DFT results

Task: estimate the r2SCAN+rVV10 result for WOCl4 adsorbed on bare RuAl(110) (coverage 1.00 per nm², intact) (remark: at best metastable, as a reacted form is lower in r2SCAN+rVV10).
Answer: shortest W_ads–Ru_surf bond distance 2.67 Å, shortest Cl_ads–Ru_surf bond distance 2.41 Å, shortest Cl_ads–Al_surf bond distance 2.50 Å, shortest O_ads–Ru_surf bond distance 2.28 Å, shortest O_ads–Al_surf bond distance 2.00 Å and largest change in W-Cl bond length on adsorption 0.392 Å